Calculated properties

- hexagonal InFeO3: r²SCAN+U largest atomic moment 3.84 μB, magnetisation 0.00 T, lead of parallel spins over the best other order -189 meV per magnetic atom
- monoclinic MnNiLi2O4 (C2/m, no. 12): r²SCAN+U largest atomic moment 2.66 μB, magnetisation 0.00 T, lead of parallel spins over the best other order -25 meV per magnetic atom